DFT results

B-La co-doped wurtzite AlN with 8.33% B and 8.33% La on the cation sites (no applied stress, one SQS realization with cell contents Al$_{40}$B$_4$La$_4$N$_{48}$) was studied in HSE06, where its ε$_{11}$^S (static, ⊥ c) equals 10.19 and its static dielectric constant along c at fixed strain equals 11.30.
Within PBEsol, lanthanum-doped wurtzite AlN, 16.7% of cation sites, column-ordered along the c direction (Al$_{40}$La$_8$N$_{48}$ supercell, cell shape and volume relaxed to zero stress) is found to have an ε$_{11}$^S (static, ⊥ c) of 12.22 and a static dielectric constant along c at fixed strain of 12.84.
B-doped wurtzite Al$_{0.75}$Sc$_{0.25}$N with B on 8.33% of cation sites (film orientation (0001), +1% biaxial strain, Al$_{32}$Sc$_{12}$B$_4$N$_{48}$ simulation cell, one quasi-random structure) was studied in r²SCAN+rVV10 (remark: not checked against measurements), where its ε$_{11}$^S (static, ⊥ c) equals 9.79 and its static dielectric constant along c at fixed strain equals 12.71.
wurtzite GaN with Ca on 16.7% of the cation sites and Ti on 16.7% of the cation sites ((0001) film at +2% biaxial strain, one quasi-random Ga32Ca8Ti8N48 cell) was studied in PBEsol (remark: not checked against measurements), where its ε$_{11}$^S (static, ⊥ c) equals 13.13 and its static dielectric constant along c at fixed strain equals 15.41.
Within LDA, B-Gd co-doped wurtzite AlN with 8.33% B and 8.33% Gd on the cation sites (no applied stress, one SQS realization with cell contents Al$_{40}$B$_4$Gd$_4$N$_{48}$) is found to have an ε$_{11}$^S (static, ⊥ c) of 9.72 and a static dielectric constant along c at fixed strain of 11.34.
Within r²SCAN, Sc-doped wurtzite AlN with Sc on 45.8% of cation sites (no applied stress, one SQS realization with cell contents Al$_{26}$Sc$_{22}$N$_{48}$) is found to have an ε$_{11}$^S (static, ⊥ c) of 10.02 and a static dielectric constant along c at fixed strain of 15.14.
Within LDA, wurtzite GaN with Sc on 12.5% of the cation sites (stress-free, one quasi-random Ga42Sc6N48 cell) (remark: not checked against measurements) is found to have an ε$_{11}$^S (static, ⊥ c) of 10.20 and a static dielectric constant along c at fixed strain of 11.60.
Sc-doped wurtzite GaN with Sc on 58.3% of cation sites (no applied stress, one SQS realization with cell contents Sc$_{28}$Ga$_{20}$N$_{48}$) was studied in PBEsol (remark: not checked against measurements), where its ε$_{11}$^S (static, ⊥ c) equals 12.25 and its static dielectric constant along c at fixed strain equals 23.59.